First-principles data

With LC-ωPBE-D3(BJ)/SMD//B3LYP-D4, we obtain for the aqueous cleavage of the Si-N bond of Si(NH2)3-N(SiH3)2 (a cluster model of silicon nitride) by F⁻ with NH4⁺ (3 further explicit waters, etchant at 1 mol/L, its parts already together, associative path) (remark: this method missed its lab check) an Int3 adduct free energy vs. free reactants (25 °C) of -16.9 kJ/mol, a G(TS4) − G(separated reactants) for Si-N cleavage at 25 °C of 58.5 kJ/mol and a Gibbs free energy of the product complex relative to the separated reactants at 25 °C of -37.9 kJ/mol.
With ωB97M-V/C-PCM//B3LYP-D4, we obtain for Si–N bond scission by aqueous HF/H₃PO₄ in the SiN_x model cluster SiF₃-NHSiH₃ (associative mechanism, 3 additional explicit waters, preformed etchant complex at 1 mol/L) (remark: this method missed its lab check) an Int3 adduct free energy vs. free reactants (25 °C) of -42.7 kJ/mol and a Gibbs free energy of the product complex relative to the separated reactants at 25 °C of -37.7 kJ/mol.
With ωB97M-V/C-PCM//B3LYP-D4, we obtain for the aqueous cleavage of the Si-O bond of Si(OSiH3)2(OCH3)-OSiH3 (a cluster model of SiO2) by water (helped by H3PO4) (3 further explicit waters, etchant at 1 mol/L, associative path) (remark: this method missed its lab check) an Int3 adduct free energy vs. free reactants (25 °C) of 72.1 kJ/mol, a Gibbs energy of the fourth transition state relative to the separated reactants (Si-O breaks and 3 H transfers, 25 °C) of 123.5 kJ/mol and a Gibbs free energy of the product complex relative to the separated reactants at 25 °C of 44.3 kJ/mol.
With PBE0-D3(BJ)/SMD//B3LYP-D4, we obtain for Si-O bond breaking by H₂F₃⁻(aq) in SiO₂ modeled as a Si(OH)F₂-OSiH₃ cluster (explicit solvation by 3 further H2O, 1 mol dm⁻³ etchant, by an associative mechanism) (remark: this method missed its lab check) an Int3 adduct free energy vs. free reactants (25 °C) of -12.0 kJ/mol, a ΔG for forming the fourth intermediate, an adduct, from the isolated reactants at 25 °C of -11.0 kJ/mol, a Gibbs energy of the fifth transition state relative to the separated reactants (Si-O breaks and H transfer, 25 °C) of 11.7 kJ/mol and a Gibbs free energy of the product complex relative to the separated reactants at 25 °C of -30.8 kJ/mol.